Crystal, Symmetry, Case, Functional, Remark, Result
hydrogen-covered germanium (001) 2×1 surface, -, "reaction BH3(g) + H* → BH2* + H2(g) (exchange with a surface group; the two bonds swap partners) at a surface Sn atom next to Ge, 2.56 nm² cell", ωB97M-V//r2SCAN+rVV10 with a CCSD(T) cluster correction, not checked against measurements; no saddle was found, "surface reaction barrier from the adsorbed reactant, E_act 0.78 eV"
(101)-oriented α-cristobalite SiO2 with a single-silanol surface concentration of 4.9 × 10¹⁴ cm⁻², -, "Cl atom (in Cl2H2O2W; bonded to W; accepting an H bond from O) of the adsorbed product of the step O-WCl3(OH)* + H2O → O-WCl2(OH)2* + HCl (earlier: WCl5 binds at O-H and loses Cl as HCl, then H2O replaces the grafted group's Cl with OH, releasing HCl), coverage 0.61 per nm²", HSE06 ΔSCF on r2SCAN+rVV10 geometries, "its lab check passed, but had no case like this; the product may have lower forms", "Cl 2p3/2 core-level binding energy (CLBE, from the surface's pre-adsorption vacuum level, aligned to one measured peak) 204.27 eV"
Ru2Al3, I4/mmm, "osmium diffusion by exchange with a vacancy, on Ru's site, paired with a vacancy of Ru, rich limits set by the pure elements or spontaneous vacancies, ignoring other compounds", RPBE on r2SCAN geometries, the same calculation in r2SCAN missed its lab check; an upper bound; diffusion in real samples may be far faster, "Ea for diffusion, equilibrium cv, Ru-rich 5.15 eV; Ea for diffusion, equilibrium cv, Al-rich 3.47 eV"
A-type La2O3, -, "germanium-for-lanthanum substitution complexed with a fluorine-for-oxygen substitution, charge 0, on the O site with 4 La at 2.37 to 2.45 Å, atom: Ge with 3 O at 1.91 to 2.06 Å, part of the defect", HSE06 ΔSCF on r2SCAN geometries, such values missed their lab check, Ge 2p binding energy minus that of germanium substituting for lanthanum in charge state +1 -1.25 eV
α-Al2O3, R-3c, "mercury-for-aluminum substitution, charge +1, spin 1, about C3 symmetry", PBEsol on HSE06 geometries, -, total spin population on the Al atoms 0.00 electrons; total spin population on the Hg atoms 0.42 electrons; total spin population on the O atoms 1.58 electrons
TiSi2, Cmcm, migration of the nitrogen interstitial, PBEsol on rescaled r2SCAN geometries, not checked against measurements; an unconverged hop may be higher, migration energy Em within the (010) plane excluding ZPE 1.10 eV; diffusion barrier in the (010) plane with r2SCAN zero-point correction 1.07 eV
amorphous In-Ga-Zn oxide (In:Ga:Zn = 5:1:6), -, "O atom (bonded to 1 In, 1 Ga and 1 Zn; 3.04 Å from the defect) at interstitial H (charge +1; as a hydroxyl; nearest metals Zn at 2.4 Å, Ga at 2.6 Å, Zn at 2.6 Å, Zn at 2.7 Å and In at 2.8 Å)", DFT (r2SCAN), "not checked against measurements; a learned potential made the glass; without the cell's charged background, about 0.2 eV higher per unit of positive charge; with the core hole its sign may differ", initial-state O 1s binding energy relative to the average for oxygen in the defect-free film 0.43 eV; initial-state chemical shift of the O 1s XPS binding energy from the same atom's defect-free value 0.17 eV
"hydroxylated monoclinic HfO2(-111), with 2.3 terminal OH and 2.3 bridging OH per nm²", -, "Zr atom (in C7H12NOZr; bonded to O, N and 5 C, and to 2 O of the surface) of the adsorbed product of the step O-Zr(C5H5)(NMe2)2* + H2O → O-Zr(C5H5)(NMe2)(OH)* + HNMe2 (earlier: ZrCp(NMe2)3 binds at O-H and loses NMe2 as HNMe2), coverage 0.76 per nm²", r2SCAN on r2SCAN+rVV10 geometries, the product may have lower forms, "ground-state QTAIM charge of Zr 2.40 e; final-state partial charge on Zr from Bader analysis, including the charge of the core hole 2.32 e; increase in the adsorbate's Bader electron population with the core hole (an overestimate of the charge transfer) 0.41"
h-BN, -, "nitrogen antisite on the boron site complexed with an aluminum-for-boron substitution, at the measured lattice, charge -1, spin 1/2, about C1 symmetry, nucleus: N with 3 B at 1.44 to 1.50 Å, 1.5 Å from the atom with the most spin", hybrid DFT (HSE06), "this charge is never the stable one; a lower, rearranged state exists", smallest-magnitude principal value of the ¹⁴N hyperfine tensor 21.1 MHz; ¹⁴N principal hyperfine coupling constant (middle by magnitude) 21.5 MHz; largest-magnitude principal value of the ¹⁴N hyperfine tensor 33.5 MHz; part of the ¹⁴N hyperfine constant a_iso due to core-electron spin polarization -3.25 MHz
wurtzite GaN, P6_3mc, "oxygen-for-nitrogen substitution complexed with a manganese-for-gallium substitution, charge +1, spin 2, about Cs symmetry, nucleus: Ga with 4 N at 1.94 to 1.95 Å, 3.11 Å from the atom with the most spin, mean of 2 alike", PBEsol on HSE06 geometries, -, ⁶⁹Ga quadrupolar coupling constant CQ 5.23 MHz; Voronoi atomic spin population ρ 0.015 electrons
amorphous indium-gallium oxide (2:1 In:Ga), -, "O atom (bonded to 4 In; 3.74 Å from the defect) at an O vacancy (charge +2; the missing O was bonded to 2 In and 1 Ga; nearest metals Ga at 1.9 Å, In at 2.5 Å, In at 2.8 Å, In at 3.2 Å and In at 3.6 Å)", DFT (r2SCAN), such values missed their lab check; a learned potential made the glass; includes a lasting rearrangement of the glass, ¹⁷O C_Q -2.31 MHz; EFG tensor asymmetry 0.85
a 6-atom Pd cluster on bare rutile TiO2(110), -, unreacted with the surface, r2SCAN+rVV10, this method missed its lab check; depends on the slab's thickness, E(heaped or upright) − E(flat-lying) -0.59 eV
a regular Si-O bond near the interface of orthorhombic Hf0.5Zr0.5O2(100) on amorphous SiO2, -, "0.6 Å into the amorphous SiO2 from interface 1, total charge 0, reaction: among the atoms of Si-O + NH3, a step that breaks Hf-O, Hf-O and N-H and forms Hf-O and O-H", DFT (r2SCAN), one path at one site in one model; a more direct path may be much lower; not checked against measurements, ETS relative to neutral site + NH3(g) 1.16 eV
clean cubic TaN(100) in a distorted geometry, -, "Hf atom (bonded to 4 N, and to N of the surface) of intact adsorbed Hf(NEtMe)4, coverage 0.65 per nm²", RPBE ΔSCF on r2SCAN+rVV10 geometries, "not checked against measurements; the thin slab distorts; the surface is metastable, as it has a lower form; the slab is probably too thin, so it may be 0.4 eV off; less sure for a transition metal in a compound", "core-level Hf 4f7/2 binding-energy shift (relative to Hf bonded to 4 N in gaseous Hf(NEtMe)4, after adding the adsorbate-free surface's work function) -1.02 eV"
glassy Ga2O3, -, "Ga atom (with a share of the trapped electrons; neighbours O at 1.88, 1.91 and 1.94 Å; nearest metal Ga at 2.50 Å; 1.63 Å from the defect) at an O vacancy (charge 0; the missing O was bonded to 3 Ga; nearest metals Ga at 1.5 Å, Ga at 1.6 Å, Ga at 2.1 Å, Ga at 3.2 Å and Ga at 3.4 Å)", DFT (r2SCAN), such values missed their lab check; a learned potential made the glass, ⁷¹Ga NMR quadrupolar coupling parameter C_Q -13.9 MHz; EFG tensor asymmetry 0.68
HfSiO4, I41/amd, "B on Si's site next to Si on Hf's site, charge -1, Cs symmetry, local vibrational mode: the 3rd highest of 3, in a phonon gap", PBEsol at r2SCAN's lattice, "its lab check passed, but had no case like this", harmonic frequency calculated in the 96-atom host supercell with one k-point 778 1/cm
β-Si3N4, P6_3/m, "rhenium-for-silicon substitution, charge 0, spin 1/2, about Cs symmetry, nucleus: N with 2 Si at 1.72 Å and 1 Re at 2.04 Å, 2.04 Å from the atom with the most spin", r2SCAN on HSE06 geometries, in a test radical the isotropic part was over 25% off the all-electron value, ¹⁴N Fermi contact hyperfine constant -3.75 MHz; dipolar hyperfine coupling T of ¹⁴N (A∥ = A_iso + 2T) 0.82 MHz
an O vacancy near the interface of SiO2 on Si0.75Ge0.25(110) strained to Si, -, "0.1 Å into the Si0.75Ge0.25 from interface 1, total charge 0, reaction: Si-Si + H2 → Si-H + H-Si", DFT (r2SCAN), one path at one site in one model; not checked against measurements, "IS energy referenced to the separated reactants, neutral site and gas-phase H2 0.04 eV; ETS relative to neutral site + H2(g) 2.24 eV; energy change from the isolated neutral site and gaseous H2 to the final state -0.17 eV"
gaseous CF2, -, name: difluorocarbene, binary-encounter-Bethe (BEB) theory on G0W0 levels//ωB97X-D3(BJ), not checked against measurements, energy of the electron-impact ionisation cross-section maximum 112 eV
hydrogen diffusion toward the stepped Rh(211) surface from below, -, "the most weakly bound atom of an adsorbed layer of 15.5 H atoms/nm² (11 per cell), with the others left on the surface, from its most stable site 2.15 to 4.3 Å deep to that up to 2.15 Å deep, no tunneling", rev-vdW-DF2 + harmonic transition-state theory, not checked against measurements, rate constant at 200 °C expressed as log₁₀(k/s⁻¹) 7.9; rate constant at 300 °C expressed as log₁₀(k/s⁻¹) 8.8; rate constant at 400 °C expressed as log₁₀(k/s⁻¹) 9.4
interstitial O near the interface of amorphous HfO2 on amorphous InGaZnO4, -, "6.1 Å into the amorphous InGaZnO4 from interface 1, bonded to 1 In + 1 O + 1 Zn at charge 0, bonded to 3 Ga + 1 In at charge -2", hybrid DFT (HSE06), one site in one model; this method missed its lab check, isotropic 17O hyperfine parameter at the most spin-polarized atom in charge state -1 -30.3 MHz
rhombohedral BaTiO3, R3m, "Fe on Ti's site, with the pure elements as reservoirs", hybrid DFT (HSE06), a hybrid suits this metal reservoir poorly; not checked against measurements, ΔEf(q = -2) with the Fermi energy at the VBM 10.12 eV
the reaction SiH3CH3* → CH3* + SiH3* on Si-terminated Mo3Si(110) precovered with 8.9 Si per nm², -, 1.35 nm² cell, rev-vdW-DF2, this method missed its lab check on clean surfaces' barriers; the surface itself rearranges; it binds differently on the clean surface, "change in apparent activation energy relative to the clean surface, both measured from the gas phase 1.53 eV"
H-Ge(110) surface with each top Ge atom singly terminated, -, "etch step H(g) → H (on the site's own Ge), with the surface's Ge-Ge parted (the first reaction of H• near the Ge-Ge chain bond of (*Ge)(*GeH)2GeH), 1.36 nm² cell", r2SCAN+rVV10, this method missed its lab check on barriers; another bond may react more easily; no saddle was found; semilocal DFT tends to lower or remove radicals' barriers, activation energy barrier with the start of the path taken as zero 0.00 eV
CHOH adsorbed on Ru(0001) already carrying 5.9 CH3 adsorbates per square nanometre, -, 1.02 nm² cell, r2SCAN+rVV10//rev-vdW-DF2, the same calculation in rev-vdW-DF2 missed its lab check on clean surfaces; an adsorbed state may be short-lived, "formation energy taking CH4(g), H2O(g) and H2(g) as reference states 1.53 eV; ΔE_ads relative to the clean surface (positive = weaker adsorption) 0.33 eV"
monoclinic ZrO2, -, "hafnium-for-zirconium substitution complexed with a germanium-for-zirconium substitution, charge +1, spin 1/2, about C1 symmetry, nucleus: O with 3 Zr at 2.15 to 2.27 Å and 1 Hf at 2.26 Å, 2.52 Å from the atom with the most spin", hybrid DFT (HSE06), -, isotropic ¹⁷O hyperfine constant A_iso -5.53 MHz; ¹⁷O anisotropic HFCC A_aniso (A∥ = A_iso + 2A_aniso) -4.04 MHz; ¹⁷O CQ -0.68 MHz; asymmetry parameter of the electric-field-gradient (EFG) tensor 0.85; Voronoi atomic spin population ρ 0.020 electrons; s-orbital spin population in the atom's PAW sphere 0.001 electrons
the aqueous cleavage of the Si-O bond of Si(OSiH3)3-OSiH3 (a cluster model of SiO2) by HF with H3PO4, -, "3 further explicit waters, etchant at 1 mol/L, its parts already together, associative path", ωB97M-V/SMD//B3LYP-D4, this method missed its lab check, "electronic energy of the reactant complex relative to the isolated reactants -28.5 kJ/mol; electronic energy of the first saddle point (Si–F bond making with H transfer) relative to the separated-reactant asymptote -13.8 kJ/mol; electronic energy ΔE of the first intermediate (an adduct) with the separated reactants as zero -19.3 kJ/mol; TS2 electronic energy (H transfer, vs. free reactants) -19.2 kJ/mol; Eel(INT2, adduct) − Eel(separated reactants) -31.1 kJ/mol; electronic energy of TS3 (Si-O bond cleavage) relative to the separated reactants -25.7 kJ/mol"
polar orthorhombic (Pca21) Hf0.5Zr0.5O2 with Al on 6.25% of the cation sites and Ta on 6.25% of the cation sites, -, "(001) film at 0% biaxial strain, one quasi-random Hf14Zr14Al2Ta2O64 cell, uniform polarization reversal through the tetragonal structure", HSE06 on r2SCAN+rVV10 geometries, not checked against measurements; the tetragonal structure is distorted, energy barrier for polarization reversal 34.4 meV per formula unit
[Co(C7H6N2)(OH)(H2O)3]⁺ in aqueous solution, -, "trigonal bipyramidal, quartet, ligand bound by 1 ring N, protonated at ring N; ligand, in any protonation state: benzimidazole", B3LYP-D4/C-PCM with no outer waters, -, length of the O–H bond to the most positive H atom 0.971 Å; ZPE correction 541.1 kJ/mol; Co coordination number 5
Ir(CH2CHCH2)(CO)3 adsorbed on Ir(111) already carrying 5.6 CO adsorbates per square nanometre, -, 1.61 nm² cell, rev-vdW-DF2, this method missed its lab check on clean surfaces; a bond is so stretched that an adsorbate may be little more than its pieces; a ligand is bound by another atom than usual; an adsorbed state may be short-lived; it may split as it lands, ΔE_ads relative to the clean surface (positive = weaker adsorption) 0.66 eV
N_O near the a-Al2O3/a-InGaZnO4 interface, -, 6.6 Å into the amorphous InGaZnO4 from interface 2, HISS, one site in one model; a metastable level in HSE06; includes a wider rearrangement of the stack; an unsure charge correction; its depth differs with its charge; the same calculation in HSE06 missed its lab check, "ε(+2/+1) − E_VBM, a-InGaZnO4 2.22 eV"
non-polar orthorhombic (Pbcn) HfO2 with Sr on 6.25% of the cation sites and Ta on 12.5% of the cation sites, -, "stress-free, one quasi-random Hf26Ta4Sr2O64 cell", HSE06 on r2SCAN+rVV10 geometries, not checked against measurements, "highest occupied electronic level measured from that of the polar Pca2_1 structure, with energies lined up at the anions -0.18 eV; conduction band edge relative to that of the polar Pca21 phase, with levels aligned at the anions -0.08 eV"